{"compound": "polar orthorhombic (Pca21) Hf0.5Zr0.5O2 with Y on 6.25% of the cation sites and compensating vacancies on 1.56% of the O sites", "system": "(001) film at 0% biaxial strain, one quasi-random Hf15Zr15Y2O63 cell", "method": "LDA", "remark": "not checked against measurements", "a-axis length [Å]": 5.207, "unit-cell edge b [Å]": 5.012, "c-axis lattice parameter [Å]": 5.042}
{"compound": "non-crystalline RuO₂ skin on Ru(0001) carrying 3.8 OH groups per nm² (native oxide of ruthenium, modelled)", "system": "reaction SiMe3(NMe2) → C5H14NSi* + H* (by C-H scission; SiMe3(NMe2) = (dimethylamino)trimethylsilane), 1.57 nm² supercell", "method": "r²SCAN+rVV10", "remark": "not checked against measurements; one patch of a glass that a learned potential made", "energy change of reaction from isolated reactants to adsorbed products [eV]": -2.32}
{"compound": "second transition state in the aqueous cleavage of the Ge-H bond of GeH(SiH3)F-H (a cluster model of SiGe) by HF", "system": "3 further explicit waters, etchant at 1 mol/L, associative path; at this point: Ge-H breaks and 2 H transfers", "method": "ωB97M-V/SMD//B3LYP-D4", "WBI of the Ge–H bond to the leaving group": 0.41, "IAO-derived charge of the germanium center [e]": 0.96, "IAO partial charge of the leaving hydrogen atom [e]": -0.24}
{"compound": "pseudomorphic Ta/Os(0001)", "method": "GGA-PBEsol", "remark": "the same calculation in r2SCAN+rVV10 missed its lab check on wetting", "incremental formation energy per atom of layer 1 vs. unstrained bulk metal (negative values indicate wetting) [eV]": -0.02, "formation energy per atom of monolayer 2 relative to the unstrained bulk metal [eV]": 0.22, "formation energy per atom of monolayer 3 relative to the unstrained bulk metal [eV]": 0.36, "surface energy change Δγ at 1 ML, with the film metal referenced to its bulk [J/m2]": -0.04, "energy released per atom on forming the first monolayer from free gas-phase atoms (positive if exothermic) [eV]": 8.95, "energy of the substrate-capped first monolayer relative to the uncapped overlayer, per film atom [eV]": 0.09}
{"compound": "α-cristobalite SiO₂(101) surface with 4.9 single silanol groups per nm²", "system": "surface O atom (bonded to H and Si, and to B of the adsorbate; donating an H bond to O; 0.1 Å below the adsorbate-free surface's top heavy atom) beside intact adsorbed BBr3, adsorbed at a surface density of 0.61 × 10¹⁴ per cm²", "method": "r²SCAN+rVV10", "r(O-H) [Å]": 0.99, "r(O-Si) [Å]": 1.71, "d(O–B_ads) [Å]": 1.55, "hydrogen-bond distance from the donated H to the O acceptor [Å]": 1.90}
{"compound": "initially clean Cu(110) after adsorption of 1.4 H atoms per nm²", "system": "removal of one surface atom as Cu(g), 0.72 nm² surface cell", "method": "rev-vdW-DF2//r²SCAN+rVV10", "remark": "not checked against measurements; an upper bound", "E_removal (easiest site found, any ligands from the surface) [eV]": 3.91}
{"compound": "dissociation of adsorbed CH₃CNCH₃ into adsorbed CH₃CNCH₂ and H on the Ni/Si-terminated NiSi(111) surface", "method": "harmonic transition-state theory on rev-vdW-DF2", "remark": "this method missed its lab check on barriers; the surface itself rearranges", "base-10 logarithm of the forward reaction rate constant in s⁻¹ at 200 °C": -0.3, "base-10 logarithm of the forward reaction rate constant in s⁻¹ at 300 °C": 1.8, "base-10 logarithm of the forward reaction rate constant in s⁻¹ at 400 °C": 3.3, "base-10 logarithm of the per-site reverse rate constant in s⁻¹ at 300 °C and unit coverages": 2.7}
{"compound": "monoclinic GaInO₄Zn", "space_group": "P2/m", "system": "complex formed by a silicon atom occupying a gallium lattice site and an oxygen interstitial, ordered cation sublattice, most stable configuration taken separately for each charge state", "method": "HSE", "remark": "the pair may not be bound; the supercell may bias an open shell's anisotropy; not checked against measurements", "Fermi level above E_V at which the stable charge state changes between +2 and +1, for a hydrostatic volume change of -1.5% [eV]": 0.315, "Fermi level above E_V at which the stable charge state changes between +2 and +1, for a hydrostatic volume change of +1.5% [eV]": 0.493, "(+2/+1) charge transition level above the VBM at -2% biaxial strain in the (001) plane [eV]": 0.639, "(+2/+1) charge transition level above the VBM at +2% biaxial strain in the (001) plane [eV]": 0.217, "ε(+2/+1) − E_VBM under [100] uniaxial stress at -1% strain [eV]": 0.438, "ε(+2/+1) − E_VBM under [100] uniaxial stress at +1% strain [eV]": 0.369}